According to r²SCAN on r²SCAN+rVV10 geometries, a C atom (in C8H17CoN2; bonded to 3 H and C; C-C 1.50 Å) of the adsorbed product of the step O-H* + Co(iPr-amd)2 → O-Co(iPr-amd)* + HiPr-amd (iPr-amd = N,N'-diisopropylacetamidinato) on (101) surface of α-cristobalite SiO$_2$ with a single-silanol density of 4.9 nm⁻² (θ = 0.61 nm⁻²) (remark: the product may have lower forms) has a Bader charge of C (ground state) of 0.02 e, a Bader charge of C (with the core hole, counting its charge) of -1.11 e and an adsorbate's gain of Bader electrons with the core hole (which overstates the charge transfer) of 0.12.
At the PBEsol (partly with r²SCAN force constants) + T-matrix and Boltzmann transport level, Co on In's site in bixbyite In2O3 in Ia-3 (S6-symmetric In site, charge +1, 1 unpaired electron, no free-carrier scattering, 1e20 defects/cm³, 300 K, relaxation-time approximation) (remark: the same calculation in r2SCAN missed its lab check on dopants that give free carriers; the defect's scattering is probably a little low; leaves out scattering by the defect's spin or reorientation; the change in the bonds probably reaches beyond the atoms calculated; sensitive to a small gap between the defect's levels) shows a phonon frequency (below which 50% of the heat is carried) of 1.5 THz and a phonon mean free path (below which 50% of the heat is carried) of 130 nm.
According to LAK on r²SCAN geometries, an In atom (bonded to 6 O at 2.08 to 2.32 Å) (the 3rd highest in coupling of 3 such) in amorphous 3:1:1 indium-gallium-zinc oxide (defect-free, melt-quenched sample 5) (remark: such values missed their lab check, which had only other elements; a learned potential made the glass) has a quadrupole coupling C_Q of ¹¹⁵In of -267 MHz.
According to r²SCAN ΔSCF on r²SCAN+rVV10 geometries, a C atom (bonded to 3 H and Al) of intact adsorbed AlMe2Cl on bare monoclinic ZrO2(-111) (coverage 0.75 per nm²) (remark: not checked against measurements) has a core-level C 1s binding-energy shift (relative to C bonded to 3 H and Al in gaseous AlMe2Cl) of -1.62 eV, an initial-state part of the C 1s shift (relative to C bonded to 3 H and Al in gaseous AlMe2Cl) of -0.66 eV and a final-state (screening) part of the C 1s shift (relative to C bonded to 3 H and Al in gaseous AlMe2Cl) of -0.96 eV.